Within DFT (r2SCAN), Sr3AgAu2 (Cmmm) is found to have a real dielectric function ε1(633 nm) of -1.2 and an imaginary dielectric function ε2(633 nm) of 6.6.
Zr2As (P-62m) was studied in DFT (r2SCAN), where its real dielectric function ε1(633 nm) equals -8.1 and its imaginary dielectric function ε2(633 nm) equals 27.